First-principles data

formula  symmetry  system  theory  remark  result
intermetallic CaNiAu  Imma, orthorhombic  -  HSEsol  -  computed E_g 0.00 eV
TiGe3O8  C222, orthorhombic  -  DFT (LDA)  -  TiO2–GeO2 mixing energy (I41/amd endmembers as reference) 14.81 meV per atom
Ta3AlC2 MAX phase  -  uniaxial strain ε = +0.5% along [0001]  DFT-PBEsol  -  lowest zone-centre optic mode frequency (negative when imaginary) 49.11 cm-1
MgCdSSe  R3m  -2.25% biaxial strain in the (0001) plane, other dimensions held  DD-RSH-CAM  -  computed minimum direct band gap 2.860 eV
WP  P63/mmc  started as wurtzite  optB88-vdW  -  average DOS within approximately ±0.2 eV of the Fermi level 0.985 states/eV per atom; mean Fermi velocity ⟨v_F⟩ 3.915 10⁵ m/s; total energy with respect to the Pnma structure 638.5 meV per atom
Hf2N2S  Immm, orthorhombic  uniaxial strain ε = -2.4% along [010]  PET-OMat-S (machine-learned potential)  -  volume per atom 16.6 Å^3/atom
lanthanum lithium zinc silicide La2LiZnSi2  P-6m2, hexagonal  -  hybrid DFT (HSE06)  doubtful: it includes the strain energy of another functional's geometry  ΔH_f -0.64 eV/atom
ordered Cd0.25Hg0.75S  R3m, rhombohedral  external pressure of 0.5 GPa  DFT (r2SCAN)  -  volume per atom 25.7 Å^3/atom
Eu4CdSTe4  R3m, rhombohedral  -  hybrid DFT (HSE06)  -  highest spin magnetic moment among all atomic sites 6.966 Bohr magnetons
intermetallic Pt2PdAl  Fmmm, orthorhombic  -  SOGGA  -  average DOS within approximately ±0.4 eV of the Fermi level 0.565 states/eV per atom
Pb2In2O5  P4/mmm  -  hybrid DFT (HSE06)  -  computed minimum direct band gap 1.919 eV
intermetallic VRuAgZn  F-43m, cubic  -  DFT (r2SCAN)  -  ΔH_f 0.09 eV/atom
tungsten titanium carbide WTiC  P-3m1, trigonal  using the WMoC cell parameters  DFT-PBEsol  -  ρλ along the c-axis 21.61 10⁻¹⁶ Ω m²
potassium lithium copper bromide KLiCu2Br4  I222, orthorhombic  uniaxial strain ε = -1% along [010]  CHGNet 0.3.0 (machine-learned potential)  without LO-TO splitting  maximum zone-center phonon frequency (no LO-TO splitting) 290 cm-1
BeCd2SeTe2  P3m1, trigonal  -  DFT (LDA)  -  Debye temperature from elastic constants 173.1 K
NaAlBiH  P63mc  -  WC  -  electron effective mass 0.06 m0
magnesium nickel sulfide MgNi3S4  P-43m, cubic  -  DFT (r2SCAN)  -  average DOS within approximately ±0.2 eV of the Fermi level 0.789 states/eV per atom
GaAl5As5Sb  P3m1  -  DFT (r2SCAN)  -  ΔH_f -0.52 eV/atom
HgCd2S2Se  I-4m2  -  PET-OMAD-S (machine-learned potential)  -  ΔH_f -0.46 eV/atom
intermetallic SrCaZnGa  Amm2, orthorhombic  -  DFT-PBEsol  without LO-TO splitting  maximum zone-center phonon frequency (no LO-TO splitting) 186 cm-1
Zr3AlC  Pm-3m  -  optB88-vdW  -  average DOS within approximately ±0.2 eV of the Fermi level 0.477 states/eV per atom
BaCaPBr  R3m, rhombohedral  -  DFT-PBEsol  without LO-TO splitting  maximum zone-center phonon frequency (no LO-TO splitting) 243 cm-1
rubidium iron selenide RbFeSe2  C2/c, monoclinic  -  hybrid DFT (HSE06)  -  magnetization M 0.00 Bohr magnetons per atom
strontium hafnium zirconium oxide Sr2Hf2ZrO8  C2/m, monoclinic  -  EV93  -  hole eff. mass (directional harmonic avg.) 2.629 m0